DFT results

amorphous In-Ga-Zn oxide (In:Ga:Zn = 3:1:1), In atom (bonded to 5 O; 3.58 Å from the defect) at an O vacancy holding one H (charge -1; as H on metal; the missing O was bonded to 3 In; nearest metals In at 1.8 Å, In at 1.9 Å, In at 2.1 Å, Ga at 3.5 Å and In at 3.7 Å); r2SCAN (remark: not checked against measurements; a learned potential made the glass; it may ionize in a larger cell; metals trap two of the electrons, and in HSE06 such forms are almost never as stable as charge +1; without the cell's charged background, about 0.2 eV higher per unit of positive charge; with the core hole its sign may differ); initial-state In 1s binding-energy shift (relative to its element's mean in the defect-free film) -0.09 eV; initial-state In 1s binding-energy shift (relative to the same atom without the defect) 0.07 eV
amorphous In-Ga-Zn oxide (In:Ga:Zn = 2:2:1), In atom (bonded to 6 O; 3.98 Å from the defect) at interstitial H (charge -1; as H on metal; nearest metals Zn at 1.6 Å, In at 2.0 Å, In at 3.3 Å, Ga at 3.4 Å and In at 3.6 Å); r2SCAN (remark: not checked against measurements; a learned potential made the glass; usually not the lowest form at this charge; includes a lasting rearrangement of the glass; without the cell's charged background, about 0.2 eV higher per unit of positive charge; with the core hole its sign may differ); initial-state In 1s binding-energy shift (relative to its element's mean in the defect-free film) -0.23 eV; initial-state In 1s binding-energy shift (relative to the same atom without the defect) -0.07 eV
amorphous mixed oxide of indium, gallium and zinc in the atomic proportions 1:2:1, In atom (bonded to 6 O; 3.32 Å from the defect) at an O vacancy (charge +2; the missing O was bonded to 2 In and 1 Ga; nearest metals In at 2.4 Å, Ga at 2.6 Å, Ga at 2.8 Å, In at 3.0 Å and Ga at 3.2 Å); r2SCAN (remark: not checked against measurements; a learned potential made the glass; without the cell's charged background, about 0.2 eV higher per unit of positive charge; with the core hole its sign may differ); initial-state In 1s binding-energy shift (relative to its element's mean in the defect-free film) -0.28 eV; initial-state In 1s binding-energy shift (relative to the same atom without the defect) -0.12 eV
amorphous mixed oxide of indium, gallium and zinc in the atomic proportions 5:1:6, In atom (bonded to 5 O; 3.45 Å from the defect) at interstitial H (charge -1; as H on metal; nearest metals Zn at 1.6 Å, Zn at 1.7 Å, In at 2.7 Å, In at 3.4 Å and Ga at 3.6 Å); r2SCAN (remark: not checked against measurements; a learned potential made the glass; usually not the lowest form at this charge; includes a lasting rearrangement of the glass; without the cell's charged background, about 0.2 eV higher per unit of positive charge; with the core hole its sign may differ); initial-state In 1s binding-energy shift (relative to its element's mean in the defect-free film) 0.10 eV; initial-state In 1s binding-energy shift (relative to the same atom without the defect) -0.19 eV
amorphous In-Zn-O with In:Zn = 2:1, In atom (bonded to 5 O; 3.59 Å from the defect) at interstitial H (charge -1; as H on metal; nearest metals In at 1.9 Å, In at 2.1 Å, In at 3.6 Å, In at 3.7 Å and In at 3.8 Å); r2SCAN (remark: not checked against measurements; a learned potential made the glass; usually not the lowest form at this charge; without the cell's charged background, about 0.2 eV higher per unit of positive charge; with the core hole its sign may differ); initial-state In 1s binding-energy shift (relative to its element's mean in the defect-free film) 0.35 eV; initial-state In 1s binding-energy shift (relative to the same atom without the defect) 0.08 eV
amorphous mixed oxide of indium, gallium and zinc in the atomic proportions 3:1:2, In atom (with a share of the trapped electrons; neighbours O at 2.15, 2.16, 2.22 and 2.31 Å; nearest metal In at 2.82 Å; 2.38 Å from the defect) at interstitial H (charge -1; as a hydroxyl; nearest metals Zn at 2.3 Å, In at 2.4 Å, In at 2.7 Å, In at 2.8 Å and In at 3.0 Å); r2SCAN (remark: not checked against measurements; a learned potential made the glass; metals trap two of the electrons, and in HSE06 such forms are almost never as stable as charge +1; includes a lasting rearrangement of the glass; without the cell's charged background, about 0.2 eV higher per unit of positive charge; with the core hole its sign may differ); initial-state In 1s binding-energy shift (relative to its element's mean in the defect-free film) 0.51 eV; initial-state In 1s binding-energy shift (relative to the same atom without the defect) 0.81 eV
a-In₂O₃, In atom (bonded to 4 O; to 5 O without the defect; 2.75 Å from the defect) at an O vacancy holding two H (charge +2; as one H on metal and a hydroxyl; the missing O was bonded to 4 In; nearest metals In at 2.0 Å, In at 2.1 Å, In at 2.7 Å, In at 2.8 Å and In at 3.8 Å); r2SCAN (remark: not checked against measurements; a learned potential made the glass; without the cell's charged background, about 0.2 eV higher per unit of positive charge; with the core hole its sign may differ); initial-state In 1s binding-energy shift (relative to its element's mean in the defect-free film) 0.46 eV; initial-state In 1s binding-energy shift (relative to the same atom without the defect) 0.07 eV
amorphous InGaZnO₄ generated with a cooling rate of 3 K/ps, In atom (bonded to 4 O and 1 H; to 5 O without the defect; 1.96 Å from the defect) at an O vacancy holding two H (charge +2; as one H on metal and a hydroxyl; the missing O was bonded to 1 In, 1 Ga and 1 Zn; nearest metals In at 2.0 Å, Ga at 2.0 Å, Zn at 2.5 Å, Zn at 2.9 Å and Ga at 2.9 Å); r2SCAN (remark: not checked against measurements; a learned potential made the glass; without the cell's charged background, about 0.2 eV higher per unit of positive charge; with the core hole its sign may differ); initial-state In 1s binding-energy shift (relative to its element's mean in the defect-free film) 1.10 eV; initial-state In 1s binding-energy shift (relative to the same atom without the defect) 0.66 eV
amorphous In-Zn-O with In:Zn = 5:1, In atom (bonded to 6 O; to 5 O without the defect; 2.65 Å from the defect) at interstitial H (charge +1; as a hydroxyl; nearest metals In at 2.5 Å, In at 2.7 Å, In at 2.8 Å, In at 2.8 Å and In at 2.9 Å); r2SCAN (remark: not checked against measurements; a learned potential made the glass; without the cell's charged background, about 0.2 eV higher per unit of positive charge; with the core hole its sign may differ); initial-state In 1s binding-energy shift (relative to its element's mean in the defect-free film) 0.08 eV; initial-state In 1s binding-energy shift (relative to the same atom without the defect) 0.02 eV
amorphous mixed oxide of indium, gallium and zinc in the atomic proportions 1:1:2, In atom (bonded to 5 O; 2.87 Å from the defect) at an O vacancy holding two H (charge +2; as one H on metal and a hydroxyl; the missing O was bonded to 3 In and 1 Zn; nearest metals Zn at 1.9 Å, In at 2.0 Å, In at 2.3 Å, In at 2.9 Å and Zn at 3.7 Å); r2SCAN (remark: not checked against measurements; a learned potential made the glass; without the cell's charged background, about 0.2 eV higher per unit of positive charge; with the core hole its sign may differ); initial-state In 1s binding-energy shift (relative to its element's mean in the defect-free film) 0.50 eV; initial-state In 1s binding-energy shift (relative to the same atom without the defect) 0.09 eV
amorphous In-Ga-Zn oxide (In:Ga:Zn = 5:1:3), In atom (bonded to 5 O; 3.90 Å from the defect) at interstitial H (charge -1; as a hydroxyl; nearest metals Zn at 2.6 Å, In at 2.6 Å, Zn at 3.0 Å, In at 3.0 Å and In at 3.2 Å); r2SCAN (remark: not checked against measurements; a learned potential made the glass; it may ionize in a larger cell; metals trap two of the electrons, and in HSE06 such forms are almost never as stable as charge +1; includes a lasting rearrangement of the glass; without the cell's charged background, about 0.2 eV higher per unit of positive charge; with the core hole its sign may differ); initial-state In 1s binding-energy shift (relative to its element's mean in the defect-free film) 0.63 eV; initial-state In 1s binding-energy shift (relative to the same atom without the defect) 0.09 eV
amorphous mixed oxide of indium, gallium and zinc in the atomic proportions 2:1:1, In atom (bonded to 4 O; to 5 O without the defect; 2.65 Å from the defect) at an O vacancy holding one H (charge +1; as H on metal; the missing O was bonded to 3 In and 1 Ga; nearest metals In at 2.0 Å, Ga at 2.0 Å, In at 2.7 Å, In at 3.3 Å and Ga at 3.6 Å); r2SCAN (remark: not checked against measurements; a learned potential made the glass; without the cell's charged background, about 0.2 eV higher per unit of positive charge; with the core hole its sign may differ); initial-state In 1s binding-energy shift (relative to its element's mean in the defect-free film) 0.04 eV; initial-state In 1s binding-energy shift (relative to the same atom without the defect) 0.25 eV
amorphous In-Ga-O with In:Ga = 3:1, In atom (bonded to 5 O; 3.69 Å from the defect) at an O vacancy (charge +2; the missing O was bonded to 2 In and 2 Ga; nearest metals In at 2.2 Å, Ga at 2.4 Å, In at 2.5 Å, Ga at 2.6 Å and Ga at 3.4 Å); r2SCAN (remark: not checked against measurements; a learned potential made the glass; includes a lasting rearrangement of the glass; without the cell's charged background, about 0.2 eV higher per unit of positive charge; with the core hole its sign may differ); initial-state In 1s binding-energy shift (relative to its element's mean in the defect-free film) -0.22 eV; initial-state In 1s binding-energy shift (relative to the same atom without the defect) -0.13 eV
amorphous In-Ga-O with In:Ga = 2:1, In atom (bonded to 5 O; to 6 O without the defect; 3.17 Å from the defect) at interstitial H (charge -1; as a hydroxyl; nearest metals In at 2.5 Å, Ga at 2.5 Å, In at 2.6 Å, In at 2.6 Å and In at 2.9 Å); r2SCAN (remark: not checked against measurements; a learned potential made the glass; it may ionize in a larger cell; metals trap two of the electrons, and in HSE06 such forms are almost never as stable as charge +1; includes a lasting rearrangement of the glass; without the cell's charged background, about 0.2 eV higher per unit of positive charge; with the core hole its sign may differ); initial-state In 1s binding-energy shift (relative to its element's mean in the defect-free film) -0.03 eV; initial-state In 1s binding-energy shift (relative to the same atom without the defect) -0.08 eV
amorphous mixed oxide of indium, gallium and zinc in the atomic proportions 2:1:2, In atom (bonded to 5 O; 3.22 Å from the defect) at an O vacancy holding one H (charge +1; as H on metal; the missing O was bonded to 3 In and 1 Zn; nearest metals Zn at 1.8 Å, In at 2.2 Å, In at 2.4 Å, In at 2.6 Å and In at 3.2 Å); r2SCAN (remark: not checked against measurements; a learned potential made the glass; without the cell's charged background, about 0.2 eV higher per unit of positive charge; with the core hole its sign may differ); initial-state In 1s binding-energy shift (relative to its element's mean in the defect-free film) -0.07 eV; initial-state In 1s binding-energy shift (relative to the same atom without the defect) 0.13 eV
amorphous In-Zn-O with In:Zn = 1:5, In atom (bonded to 5 O; 2.84 Å from the defect) at interstitial H (charge -1; as H on metal; nearest metals Zn at 1.6 Å, Zn at 1.7 Å, Zn at 2.7 Å, Zn at 2.8 Å and In at 2.8 Å); r2SCAN (remark: not checked against measurements; a learned potential made the glass; usually not the lowest form at this charge; without the cell's charged background, about 0.2 eV higher per unit of positive charge; with the core hole its sign may differ); initial-state In 1s binding-energy shift (relative to its element's mean in the defect-free film) 0.27 eV; initial-state In 1s binding-energy shift (relative to the same atom without the defect) -0.10 eV